First-principles data

diamond cubic Si, germanium-germanium pair (GeSi–GeSi), q = 0
functional: r2SCAN
remark: such values missed their lab check; one k-point can split like atoms by about 0.3 eV; the frozen core may make Si's shifts 10 to 20% too large
average change in silicon 2p binding energy from its perfect-crystal value for 6 atoms 3.0 Å from the defect center (initial-state approximation): 0.04 eV
average change in silicon 2p binding energy from its perfect-crystal value for 2 atoms 4.0 Å from the defect center (initial-state approximation): 0.00 eV
average change in silicon 2p binding energy from its perfect-crystal value for 6 atoms 4.9 Å from the defect center (initial-state approximation): -0.01 eV

beta-Si3N4 (P63/m), Si on N's site, charge +1, on the N site with 3 Si at 1.73 Å
functional: r2SCAN
remark: such values missed their lab check; the frozen core may make Si's shifts 10 to 20% too large
defect-induced change in the 2p binding energy of one silicon atom 0.0 Å from the center of the defect (initial-state model, relative to the perfect crystal): -1.91 eV
average change in silicon 2p binding energy from its perfect-crystal value for 3 atoms 2.2 Å from the defect center (initial-state approximation): -0.15 eV
average change in silicon 2p binding energy from its perfect-crystal value for 3 atoms 2.9 Å from the defect center (initial-state approximation): 1.00 eV

α-quartz SiO2 (P3_221, trigonal), carbon-nitrogen pair (CSi–NO), q = -1
functional: r2SCAN
remark: such values missed their lab check; the frozen core may make Si's shifts 10 to 20% too large
defect-induced change in the 2p binding energy of one silicon atom 2.2 Å from the center of the defect (initial-state model, relative to the perfect crystal): -1.69 eV
defect-induced change in the 2p binding energy of one silicon atom 2.9 Å from the center of the defect (initial-state model, relative to the perfect crystal): -0.78 eV
average change in silicon 2p binding energy from its perfect-crystal value for 2 atoms 3.2 Å from the defect center (initial-state approximation): -0.83 eV
defect-induced change in the 2p binding energy of one silicon atom 3.9 Å from the center of the defect (initial-state model, relative to the perfect crystal): -0.89 eV